Simulation summary

At the DFT (PBEsol) level, ordered In₀.₅Al₀.₅N (P3m1, trigonal) shows a density of 5.463 g/cm³, a mean distance to the nearest neighbour of 1.953 Å, a lattice constant a of 3.307 Å, a lattice constant c of 5.449 Å and a mean distance from the Al site to its first shell of neighbours of 1.866 Å.